According to r²SCAN+U, Ba3Cu2O4F2 in I4/mmm, #139 has a largest spin moment within a sphere of 0.55 μB.